{"formula": "WZn3N4", "sg": "#121", "xc": "MACE-MPA-0 (machine-learned potential)", "atomic volume [Å^3/atom]": 12.5}
{"formula": "WZrRuN2", "sg": "#160", "xc": "HSE06 hybrid DFT", "near-Fermi-level density of states (DOS, window half-width ≈ 0.2 eV) [states/eV per atom]": 0.277}
{"formula": "AuSbAs", "sg": "#198", "case": "at 4 GPa", "xc": "N12", "near-Fermi-level density of states (DOS, window half-width ≈ 0.4 eV) [states/eV per atom]": 0.384}
{"formula": "CuAsSe4", "sg": "#15", "xc": "MS-B86bl", "remark": "doubtful: it includes the strain energy of another functional's geometry", "relative energy vs. the C2/m polymorph [meV atom⁻¹]": -23.38}
{"formula": "hexagonal zinc thioindate", "sg": "#164", "xc": "r²SCAN+D3(BJ)", "electron band mass [m0]": 0.23}
{"formula": "V8CrW", "sg": "C2/m", "xc": "r2SCAN meta-GGA", "⟨d⟩ from the W site to its 8 NNs [Å]": 2.599}
{"formula": "Na2CdZnF6", "sg": "Fm-3m", "xc": "optB88-vdW", "remark": "doubtful: the differences between the cells may be largely numerical noise or rounding", "polycrystalline shear modulus in the Voigt-Reuss-Hill approximation [GPa]": 16.01, "Young's modulus (Voigt–Reuss–Hill average) [GPa]": 44.68, "elastic stiffness coefficient c11 [GPa]": 129.7, "elastic stiffness coefficient c12 [GPa]": 41.65, "elastic stiffness coefficient c44 [GPa]": 6.83}
{"formula": "Cd3Zn2Se3Te2", "sg": "R3m", "xc": "mBEEF", "remark": "doubtful: it includes the strain energy of another functional's geometry", "E_form [eV/atom]": -0.32}
{"formula": "Sc7Ni2Te2", "sg": "Imm2", "xc": "WC", "near-Fermi-level density of states (DOS, window half-width ≈ 0.4 eV) [states/eV per atom]": 0.937}
{"formula": "VNbTi2O8", "sg": "#10", "case": "+1% biaxial strain in the (001) plane", "xc": "r2SCAN meta-GGA", "a [Å]": 4.687, "lattice parameter b [Å]": 3.024, "unit cell dimension c [Å]": 9.218, "density [g/cm3]": 4.671, "average distance from each atom to its closest neighbor [Å]": 1.929, "minimum distance from V to its nearest neighbors [Å]": 2.000}
{"formula": "Ag3LiNaKP2", "sg": "#160", "xc": "DFT (PBEsol)", "electron band mass [m0]": 0.30}
{"formula": "CuGa4AlTe8", "sg": "P-42m", "xc": "DFT (PBEsol)", "calculated band gap Eg [eV]": 0.15}
{"formula": "Mo2Hf3Se9Te", "sg": "#156", "xc": "r²SCAN+rVV10", "a [Å]": 3.627, "unit cell dimension c [Å]": 31.20, "density [g/cm3]": 7.314, "average distance from each atom to its closest neighbor [Å]": 2.630, "minimum distance from Te to its nearest neighbors [Å]": 2.769, "first-shell Te bond distance (max.) [Å]": 2.769}
{"formula": "PtPd3CoCu5", "sg": "#25", "xc": "r2SCAN meta-GGA", "net magnetic moment μ [Bohr magnetons per atom]": 0.22}
{"formula": "WCuCa2O6", "sg": "#12", "case": "on the lattice of Sr2CuWO6", "xc": "HSE06 hybrid DFT", "calculated band gap Eg [eV]": 3.04}
{"formula": "Pt9Fe7", "sg": "#139", "xc": "DFT (PBEsol)", "remark": "not the ground state", "E_form [eV/atom]": -0.10}
{"formula": "Co3Fe2Ni2", "sg": "#160", "xc": "DFT (PBEsol)", "E_form [eV/atom]": 0.03}
{"formula": "Ga4B3As7", "sg": "#160", "case": "+2% biaxial strain in the (0001) plane", "xc": "r2SCAN meta-GGA", "E_strained − E_unstrained [meV atom⁻¹]": 8.931, "mean biaxial stress (tension positive) [GPa]": 3.675}
{"formula": "ordered Ge1.5Si1.5C2", "sg": "#44", "case": "+2.25% shear strain between [010] and [100]", "xc": "DFT (PBEsol)", "near-Fermi-level density of states (DOS, window half-width ≈ 0.2 eV) [states/eV per atom]": 0.136, "E_strained − E_unstrained [meV atom⁻¹]": 1.364, "stress in shear [GPa]": 1.527}
{"formula": "TaNbPd4", "sg": "Cmmm", "case": "-1% biaxial strain in the (001) plane", "xc": "HSEsol", "calculated band gap Eg [eV]": 0.00}
{"formula": "Zr4MoHfN6", "sg": "#6", "case": "-1.2% uniaxial strain along [001]", "xc": "DFT (PBEsol)", "near-Fermi-level density of states (DOS, window half-width ≈ 0.4 eV) [states/eV per atom]": 0.337, "E_strained − E_unstrained [meV atom⁻¹]": 1.660, "uniaxial stress (tension positive) [GPa]": -3.866}
{"formula": "Ti2Pt2InSb", "sg": "I-42d", "xc": "B1WC", "calculated band gap Eg [eV]": 1.58}
{"formula": "AlB2", "sg": "P6/mmm", "xc": "v2-sregTM", "near-Fermi-level density of states (DOS, window half-width ≈ 0.2 eV) [states/eV per atom]": 0.123}
{"formula": "Li2MgGeS4", "sg": "#121", "xc": "r2SCAN meta-GGA", "bulk modulus B [GPa]": 45}